First-principles data

Task: estimate the LDA result for Co2NiSn (space group P4/mmm).
Answer: volume 12.0 Å³/atom